With PBEsol ΔSCF on r2SCAN geometries, we obtain for a pair made of a Ga substitutional on Si and a P substitutional on Si in 4H-silicon carbide (4H polytype, charge 0, on the Si site with 4 C at 1.89 to 1.90 Å and the Si site with 4 C at 1.88 to 1.89 Å, atom: P with 4 C at 1.78 to 1.83 Å, part of the defect) (remark: such values missed their lab check, which had only other elements) a P 2p core-level binding energy shift relative to substitutional P on the Si site in charge state +1 of -0.48 eV.
With PBEsol ΔSCF on r2SCAN+rVV10 geometries, we obtain for a C atom (bonded to 3 H and C; one of 4 alike) of intact adsorbed Hf(NEtMe)4 on clean MgO(100) (coverage 0.71 per nm²) (remark: not checked against measurements) a C 1s binding energy shift relative to C bonded to 3 H and one C in gas-phase Hf(NEtMe)4 of -0.85 eV.
With r2SCAN molecular dynamics, we obtain for the recoil ejection of H3O from the surface of (101) surface of α-cristobalite SiO2 bearing 4.9 single silanols per nm², with 2.5 HCl per nm² added (kick along the outward normal to the group H3O as a whole, which has no covalent bonds to the surface and whose O lies 0.99 Å below the highest atom, 1.63 nm² cell at 0 K, one trajectory after a recoil of 1.678 eV, the departing fragment being the kicked atoms with any ligands that hung on them, less any that have broken away) (remark: may be off, as the trajectory didn't conserve energy well) a surface-ward force on the departing fragment at 13.3 fs of 0.46 eV/Å, a surface-ward force on the departing fragment at 26.8 fs of 0.47 eV/Å, a surface-ward force on the departing fragment at 40.48 fs of 0.63 eV/Å, a surface-ward force on the departing fragment at 57.08 fs of 0.33 eV/Å, a surface-ward force on the departing fragment at 76.22 fs of 0.95 eV/Å and a surface-ward force on the departing fragment at 96.54 fs of 0.01 eV/Å.
Calculations on a vacancy of S in zinc-blende ZnS (space group F-43m) (net spin 1 μB at charge +1 and 0 μB at charge 0) with DD-r2SCAN + one-dimensional multiphonon theory with HSE06 coupling (remark: one charge is never the lowest (negative U); one vibration describes it poorly; from an extrapolated curve; other routes probably dominate; such values missed their lab check badly, and real capture can be far faster) yield a hole capture cross-section σ_p at 300 K via direct multiphonon emission, defect charge q = 0 before capture of 2.1e-15 cm².
With r2SCAN meta-GGA, we obtain for an O atom (bonded to 1 In and 2 Zn; 2.15 Å from the defect) at interstitial H (charge +1; as a hydroxyl; nearest metals Ga at 2.5 Å, In at 2.7 Å, In at 3.0 Å, Zn at 3.0 Å and Ga at 3.1 Å) in amorphous In-Ga-Zn oxide (In:Ga:Zn = 1:2:1) (remark: such values missed their lab check; a learned potential made the glass) a ¹⁷O quadrupole coupling constant (C_Q) of 4.78 MHz and an electric field gradient asymmetry parameter of 0.64.
Calculations on the reaction Si-O + H2S → Si-SH + H-O of one molecule with one Si-O bond in low-k organosilicate glass (SiCOH) with a 1:3 CH3:Si ratio (Si30C10O55H30 supercell) (at one 1.6 Å bond picked as typical, with the attacked Si bonded to 4 O, and the leaving O to 2 Si at an angle of 145° to the bond, with the molecule beside it, before it reacts) with r2SCAN+rVV10 (remark: the glass is a bond-switching model) yield a d(Si–O) between the attacked and leaving atoms of 1.60 Å, a Si–S_mol distance at the attacked Si of 6.57 Å, a distance between the S of the molecule and the transferred H of 1.34 Å and a distance between the leaving O and the transferred H of 4.83 Å.
Calculations on Na_i near the a-HfO2/a-InGaZn4O7 interface (1.0 Å into the amorphous InGaZn4O7 from interface 2, bonded to 6 O + 1 Zn at charge +1) with TASK (remark: one site in one model; shallow levels aren't counted; includes a wider rearrangement of the stack; the defect moves or rebonds away from this site) yield a charge state stable throughout the band gap of amorphous InGaZn4O7 of 1 e.
Calculations on the recoil ejection of F from the surface of fluorinated monoclinic HfO2(-111), with 18.3 F per nm² (kick 25° from the outward normal at a random open azimuth to the F atom, which has 1 F-Hf bond to the surface and is outermost, 1.31 nm² cell at 0 K) with PBEsol on r2SCAN geometries (remark: not checked against measurements) yield a single-point removal energy of neutral F with no geometry optimization of 7.45 eV.
With r2SCAN+rVV10, we obtain for one Ta atom on a free-standing 1H-MoTe2 sheet with an O impurity on one Te site of the upper surface (where it lands from above, in a periodic sheet of 63 atoms) a highest occupied molecular orbital (HOMO) energy with respect to the vacuum on the atom's side of the sheet of -4.80 eV and an E_LUMO vs. vacuum level on the side with the atom of -4.44 eV.
With DD-RSH-CAM, we obtain for a Sn substitutional on Cd in zincblende cadmium telluride (space group F-43m) (remark: a further charge may be stable) a q_max (stable charge states) of 2 e and a lowest charge state that is stable of 0.00 e.
Calculations on the reaction Sc(CH3NCH2)(N(CH3)2)2* → Sc(N(CH3)2)2* + CH3NCH2* on Sc/Si-terminated ScSi(010) (axes c < a < b) with rev-vdW-DF2 (remark: this method puts whole depositions too far uphill) yield a ΔE of reaction with adsorbates at infinite separation of 1.58 eV.
Calculations on Si2H6* dissociation to SiH3SiH2* and H* on the Ni/Si-terminated NiSi(111) surface at a preadsorbed PF3 coverage of 2.6 nm⁻² (1.16 nm² cell) with RPBE//rev-vdW-DF2 (remark: the layer rearranges into a higher form than its reference, and a lower one may exist) yield a transition-state energy relative to the separately adsorbed products of 1.78 eV.
With r2SCAN+rVV10, we obtain for the reaction NH2(surface) + 1/2 Br2(g) → Br(surface) + 1/2 N2(g) + H2(g) on (0001)-oriented GaN with NH2 (θ = 0.75) and NH3 (θ = 0.25) on separate top Ga atoms, after Br-for-NH2 substitution at an areal density of 2.9 × 10¹⁴ cm⁻² (1.05 nm² cell) (remark: not checked against measurements; a rebuilt layer, which a real surface needn't reach; the polar slab has an unscreened field) a coverage-averaged reaction energy, 0 → this coverage of -0.64 eV.
With HSE06 hybrid DFT, we obtain for interstitial O atom in the vicinity of the SiO2/Si3N4 interface (0.5 Å into the amorphous SiO2 from interface 2, bonded to 2 Si at charge +2, bonded to 2 Si at charge -2, Fermi level at the VBM of amorphous Si3N4, against O2 molecules) (remark: one site in one model; includes a wider rearrangement of the stack; not checked against measurements) an E_f (q = +1) of -0.89 eV and an E_f (q = 0) of 0.31 eV.
Calculations on a Tc substitutional on Ti in rutile (titanium dioxide) (charge +1, spin 1, about C2 symmetry, nucleus: O with 1 Tc at 1.90 Å and 2 Ti at 2.03 to 2.07 Å, 1.9 Å from the atom with the most spin, mean of 2 alike) with DD-PBE0 on HSE06 geometries yield an isotropic hyperfine interaction with the oxygen-17 nucleus of 0.90 MHz, a ¹⁷O dipolar hyperfine coupling T (A∥ = a_iso + 2T) of -6.10 MHz, a ¹⁷O C_Q of -1.64 MHz and a ∫(ρ↑ − ρ↓) dV over the atom's Voronoi cell of 0.042 electrons.
With PBEsol on HSE06 geometries, we obtain for a Si vacancy (charge +1; spin moment 1 μB; 6.8 Å into the 4H-SiC from the interface; nearest its centre are C at 0.5 Å, C at 1.7 Å and C at 1.7 Å) in a stack of SiO2 film on (11-20)-oriented 4H-SiC (remark: atoms' shifts narrowly missed their lab check; one small model of the interface; atoms move off their sites) a change in Si 2p binding energy on introducing the defect (initial-state model, 2-atom average for the higher-valued of 2 kinds of site 3.1 Å from the defect centre) of 0.95 eV, a defect-induced C 1s BE shift in the initial-state approximation (one atom, 3.1 Å from the defect center) of 0.55 eV and a defect-induced Si 2p BE shift in the initial-state approximation (one atom, 3.2 Å from the defect center) of 0.80 eV.